{"compound": "ordered Rb0.5K0.5PbSb", "space_group": "Cm, no. 8", "method": "GW (G0W0@r²SCAN)", "calculated E_gap [eV]": 0.4}
{"compound": "NbMo3S8", "space_group": "Cm, no. 8", "system": "nanosheet, number of layers: 2", "method": "HSE06+D3(BJ)", "calculated E_gap [eV]": 0.0}
{"compound": "LaPt4Ni", "space_group": "P6/mmm, no. 191", "method": "HSE06", "calculated E_gap [eV]": 0.0}
{"compound": "(11-20)-oriented CuO2Br surface", "space_group": "R-3m, no. 166", "system": "slab thickness = 4.7 Å", "method": "PBEsol", "calculated E_gap [eV]": 0.0}
{"compound": "In2STe2", "space_group": "Imm2", "system": "(100) surface, 6.5 Å film", "method": "HSE12", "calculated E_gap [eV]": 2.6}
{"compound": "(11-20)-oriented V2CS surface", "space_group": "R-3m, no. 166", "system": "slab thickness = 7.6 Å", "method": "HISS", "calculated E_gap [eV]": 0.0}
{"compound": "AuCu2", "space_group": "I41/amd", "system": "(001) surface, 5.7 Å film", "method": "PBEsol", "calculated E_gap [eV]": 0.0}
{"compound": "Ag4Au4Sn", "space_group": "Imm2, no. 44", "method": "HSE06", "calculated E_gap [eV]": 0.0}
{"compound": "Hf4Ni3Au", "space_group": "Pm, no. 6", "method": "HSE12s", "calculated E_gap [eV]": 0.0}
{"compound": "(001)-oriented VW2Si6 surface", "space_group": "C222, no. 21", "system": "slab thickness = 19.3 Å", "method": "HISS", "calculated E_gap [eV]": 0.0}
{"compound": "(010)-oriented Rb2CaZn2S4 surface", "space_group": "C2/m, no. 12", "system": "slab thickness = 4.0 Å", "method": "HSE06", "calculated E_gap [eV]": 3.5}
{"compound": "(001)-oriented Hf3CoGe2 surface", "space_group": "Pnma, no. 62", "system": "slab thickness = 10.3 Å", "method": "r2SCAN", "calculated E_gap [eV]": 0.0}
{"compound": "MgZrRhIn", "space_group": "F-43m", "system": "(110) surface, 9.3 Å film", "method": "r²SCAN+SOC", "calculated E_gap [eV]": 0.0}
{"compound": "ordered Cs2S0.5Te0.5", "space_group": "R-3m, no. 166", "method": "HSE06", "calculated E_gap [eV]": 2.6}
{"compound": "Mg2Ge", "space_group": "P-62m, no. 189", "measured": "Mg2Ge (CaF2 type, Fm-3m): band gap 0.57 eV (indirect, optical)", "method": "HSE12", "calculated E_gap [eV]": 0.0}
{"compound": "HfMnO4", "space_group": "P2/c", "method": "HSE06", "remark": "not the ground state", "calculated E_gap [eV]": 2.7}
{"compound": "(101)-oriented Rh4CoAl5 surface", "space_group": "P4/mmm, no. 123", "system": "slab thickness = 11.6 Å", "method": "HSE06", "calculated E_gap [eV]": 0.0}
{"compound": "(110)-oriented FrGaSSe surface", "space_group": "P-1, no. 2", "system": "slab thickness = 10.6 Å", "method": "HSE06", "calculated E_gap [eV]": 3.4}
{"compound": "(001)-oriented CoNi2Sn4 surface", "space_group": "C2/m, no. 12", "system": "slab thickness = 10.0 Å", "method": "GAM", "calculated E_gap [eV]": 0.0}
{"compound": "Zr2Sn", "space_group": "Pnma, no. 62", "method": "HISS", "calculated E_gap [eV]": 0.0}
{"compound": "Al3In9P2Sb10", "space_group": "Cm, no. 8", "method": "HSE06", "calculated E_gap [eV]": 0.6}
{"compound": "ordered In0.75Ga0.25As0.25Sb0.75", "space_group": "Cm, no. 8", "method": "r2SCAN", "calculated E_gap [eV]": 0.0}
{"compound": "MgCd2S3", "space_group": "Immm, no. 71", "method": "PBEsol", "calculated E_gap [eV]": 0.6}
{"compound": "AgGa4Al3", "space_group": "C2/m", "system": "(010) surface, 5.8 Å film", "method": "HSE12s", "calculated E_gap [eV]": 0.0}